DFT results

[optB88-vdW//rev-vdW-DF2] HCOOH(ads) → CHOH(ads) + O(ads) on Rh(111) with 1.3 nm⁻² of preadsorbed hexafluoroacetylacetonate, 1.57 nm² cell, hfac: hexafluoroacetylacetonate (remark: the same calculation in rev-vdW-DF2 missed its lab check on clean surfaces' barriers; the barrier may be too high, as the path starts above the reactants' lowest state; the clean surface's value is doubtful; the clean surface's cell may differ in width): transition-state energy relative to that on the clean surface, both referenced to the gas phase = -0.17 eV
[r2SCAN+rVV10//rev-vdW-DF2] CoSi2(111) surface reaction CoH(PF3)4* → Co(PF3)4* + H* (Si-terminated slab, 6.1 at./nm² of preadsorbed Si), 1.49 nm² of surface per periodic cell (remark: the same calculation in rev-vdW-DF2 missed its lab check on clean surfaces' barriers; the barrier may be too low, as DFT didn't follow the whole path; the clean surface's cell may differ in width): transition-state energy relative to that on the clean surface, both referenced to the gas phase = -0.56 eV
[optB88-vdW//rev-vdW-DF2] the reaction H2O* → OH* + H* on Mo(110) precovered with 1.7 PhEt per nm², 1.75 nm² cell, PhEt: ethylbenzene (remark: the same calculation in rev-vdW-DF2 missed its lab check on clean surfaces' barriers; the search may have missed a lower arrangement of the layer; the clean surface's cell may differ in width): transition-state energy relative to that on the clean surface, both referenced to the gas phase = 0.21 eV
[r2SCAN+rVV10//rev-vdW-DF2] elementary step CH3OH* → CH2OH* + H* on CH2CHCH2-covered Ru(0001) with 2.9 preadsorbed CH2CHCH2 per nm², 1.02 nm² of surface per periodic cell (remark: the same calculation in rev-vdW-DF2 missed its lab check on clean surfaces' barriers; it binds differently on the clean surface): transition-state energy relative to that on the clean surface, both referenced to the gas phase = 0.36 eV
[rev-vdW-DF2] the reaction SiCH3* → CH3* + Si* on Co/Si-terminated CoSi(100) precovered with 6.8 N per nm², 1.17 nm² cell (remark: this method missed its lab check on clean surfaces' barriers; the layer has a lower arrangement that the search missed; the surface itself rearranges; counts from the reactant's rearranged layer; may include a further rebuilding of the surface): transition-state energy relative to that on the clean surface, both referenced to the gas phase = 0.06 eV
[RPBE//rev-vdW-DF2] H2(ads) → 2 H(ads) on Ir(211) covered with 1.8 CH2CHCH2 nm⁻², 1.09 nm² of surface per periodic cell (remark: the saddle is mainly another motion than the bond's breaking; the clean surface's value is doubtful): transition-state energy relative to that on the clean surface, both referenced to the gas phase = 0.12 eV
[rev-vdW-DF2] reaction Si2Cl6* → 2 SiCl3* on Ni/Si-terminated NiSi(111) precovered with 1.9 dmap per nm², 1.54 nm² cell, dmap: 1-dimethylamino-2-propoxide (remark: this method missed its lab check on clean surfaces' barriers; the layer has a lower arrangement that the search missed; only an estimate, as no saddle converged; the clean surface's cell may differ in width; the clean surface's value is doubtful): transition-state energy relative to that on the clean surface, both referenced to the gas phase = 0.61 eV
[RPBE//rev-vdW-DF2] reaction Pt(CH3)3(Cp)* → Pt(cyclo[CCHCHCHCH])(CH3)3* + H* on Si-terminated PtSi(011) (axes b < a < c) precovered with 3.8 CH3 per nm², 1.58 nm² of surface per periodic cell (remark: it binds differently on the clean surface): transition-state energy relative to that on the clean surface, both referenced to the gas phase = 0.43 eV